Calculated properties

Crystal & System & Theory & Remark & Result \\
\hline
elementary step HI(ads) + Br(ads) → HBr(ads) + I(ads) on Mo(110) & - & rev-vdW-DF2 & this method missed its lab check & activation barrier from the separately adsorbed reactants 0.19 eV \\
H-covered Si(001)-(2×1) with rebonded SB step edges, apart from the reacting sites & reaction Si3H8(g) → Si2H5* + SiH3* (dissociative adsorption) at two neighbouring rebonded atoms at a step's foot (bare Si and bare Si), 4.73 nm² cell & transition-state theory on HSE06-D3(BJ)//r²SCAN+rVV10 & r2SCAN+rVV10 missed its lab check on barriers; a barrierless path may exist & log10 of the rate of crossing the barrier in s⁻¹ (from the gas at 1 Torr, per free site, 600 °C) 4.2; log10 of the rate of crossing the barrier in s⁻¹ (from the gas at 1 Torr, per free site, 800 °C) 3.7; log10 of the rate of crossing the barrier in s⁻¹ (from the gas at 1 Torr, per free site, 1000 °C) 3.3; log10 of the rate constant of crossing the barrier in s⁻¹ (from the adsorbed state, 400 °C) 10.7; log10 of the rate constant of crossing the barrier in s⁻¹ (from the adsorbed state, 600 °C) 11.0; log10 of the rate constant of crossing the barrier in s⁻¹ (from the adsorbed state, 800 °C) 11.2 \\
perovskite SrTiO3 with 1 La for Sr and 1 Al for Ti in 8 formula units & one quasi-random cell, stress-free, space group P1, pseudocubic axes a ≤ b ≤ c & PBEsol on r²SCAN+rVV10 geometries & not checked against measurements & mean Born effective charge of Ti along a 6.83 e; mean Born effective charge of Ti along b 6.90 e; mean Born effective charge of Ti along c 6.93 e; mean Born effective charge of Al along a 3.99 e; mean Born effective charge of Al along b 3.96 e; mean Born effective charge of Al along c 3.95 e \\
a-SiO2 (4.1 OH/nm²) & reaction [C4H12NSi]* + Ru(C6H6)(chd) → [C4H12NSi]Ru(C6H6)* + chd (Ru(C6H6)(chd) = (benzene)(1,3-cyclohexadiene)ruthenium) at a full inhibitor layer of bis(dimethylamino)dimethylsilane (bound by SiMe2(NMe2)2 + H* → SiC4H12N* + C2H7N; 2.1 per nm²), 1.45 nm² cell & ωB97M-V//r²SCAN+rVV10 & not checked against measurements; from a constrained structure, not a true saddle; one patch of a glass that a learned potential made; the slab has a lower form; the true top may be higher & transition-state energy (relative to the separated reactants) 2.42 eV; activation barrier (from the adsorbed state) 3.36 eV \\
sp²-bonded a-BN with one extra Sn atom & charge +1, Fermi level at mid-gap, mean over cells' lowest sites & HSE06 on r²SCAN geometries & not checked against measurements; the glass is a bond-switching model; the glass settled further in some cells; charge or spin leaves the guest in some cells; this method may prefer other sites & solution energy (against a free Sn atom) -2.26 eV \\
amorphous In-Ga-Zn oxide (In:Ga:Zn = 10:1:1) & O atom (bonded to 3 In; 3.22 Å from the defect) at interstitial H (charge +1; as a hydroxyl; nearest metals In at 2.5 Å, In at 2.7 Å, Ga at 2.7 Å, In at 2.8 Å and In at 2.9 Å) & r²SCAN & such values missed their lab check; a learned potential made the glass; includes a lasting rearrangement of the glass & quadrupole coupling C_Q of ¹⁷O 4.44 MHz; field-gradient asymmetry η 0.59 \\
Y dopant on the Al sublattice at the (21-30)-plane 180° domain wall in wurtzite AlN & an IDB* with a kink every 2½ cells, whose step moves those kinks, charge 0, one defect per 123 Å² of wall & HSE06 on r²SCAN+rVV10 geometries & not checked against measurements & binding energy to the wall (positive if they attract) 0.093 eV; size of its energy difference between the two domains 0.000 eV \\
HfCl4/fluorinated α-Al2O3(0001) (15.3 bridging F nm⁻²) & coverage 0.73 per nm², intact & HSE06-D3//r²SCAN+rVV10 & not checked against measurements & adsorption energy (negative if bound) -0.54 eV \\
4H-carborundum & Co-on-Si substitution, 4H polytype, hexagonal (h) Si site, charge -2, 3 unpaired electrons & r²SCAN & - & on-site force constant of Co (softest direction) 14.7 eV/Å²; on-site force constant of Co (intermediate direction) 14.8 eV/Å²; on-site force constant of Co (stiffest direction) 14.8 eV/Å² \\
gaseous ScCl3(PH3)⁻ & doublet, anion of: trichloro(phosphine)scandium & ωB97X-D3(BJ) & - & shortest Sc-Cl distance (center to ligand) 2.410 Å; longest Sc-Cl distance (center to ligand) 2.439 Å; Sc-P distance 2.675 Å; smallest Cl-Sc-Cl angle 113 degrees; largest Cl-Sc-Cl angle 127 degrees; smallest Cl-Sc-P angle 81 degrees \\
the gas-phase dissociative electron attachment e⁻ + SnOF2 → SnF2⁻ + O & - & PBE0-D3(BJ)//ωB97X-D3(BJ) & not checked against measurements & thermochemical threshold energy at 0 K 0.70 eV \\
gaseous BF2(OH2) & name: aquadifluoroboron & ωB97M-V//ωB97X-D3(BJ) & - & B 2s share of the extra electron's orbital in the fragmented anion 48 %; B 2p share of the extra electron's orbital in the fragmented anion 20 %; F 2p share of the extra electron's orbital in the fragmented anion 11 %; O 2p share of the extra electron's orbital in the fragmented anion 6 %; share of the extra electron's orbital in the fragmented anion that lies outside the free atoms' occupied shells 10 %; root-mean-square radius of the extra electron's orbital in the fragmented anion 1.6 Å \\